Calculated properties

| crystal | case | method | remark | isotropic HFCC of ⁶⁷Zn [MHz] | zinc-67 principal hyperfine parameter A of smallest magnitude [MHz] | ⁶⁷Zn HFC tensor principal value of intermediate magnitude [MHz] | principal ⁶⁷Zn HFCC (largest in magnitude) [MHz] |
|---|---|---|---|---|---|---|---|
| a-GaZnO (Ga:Zn = 1:1) | Zn atom (neighbours O at 1.99, 2.00, 2.02, 2.26 and 2.35 Å; nearest metal Ga at 2.87 Å; 4.2 Å from the defect) at an O vacancy (charge +1; the missing O was bonded to 1 Ga and 2 Zn; nearest metals Ga at 1.5 Å, Zn at 2.1 Å, Zn at 2.2 Å, Ga at 2.9 Å and Ga at 3.2 Å) | HSE06 on r²SCAN geometries | not checked against measurements; a learned potential made the glass; the isotropic part lacks core polarization; this form is never the stable one in HSE06 | 10.1 | 9.6 | 9.9 | 10.9 |
| amorphous In-Ga-Zn-O (In:Ga:Zn = 1:1:2) | Zn atom (neighbours O at 1.86, 1.94 and 2.24 Å; H at 1.69 Å; nearest metal Ga at 2.77 Å; 1.69 Å from the defect) at an O vacancy holding one H (charge 0; as H on metal; the missing O was bonded to 1 In and 3 Zn; nearest metals Zn at 1.7 Å, In at 1.9 Å, Zn at 2.1 Å, Zn at 2.6 Å and Zn at 3.5 Å) | DFT-r2SCAN | not checked against measurements; a learned potential made the glass; it may ionize in a larger cell; the isotropic part lacks core polarization; this form is never the stable one in HSE06 | -18.0 | -12.7 | -18.3 | -22.9 |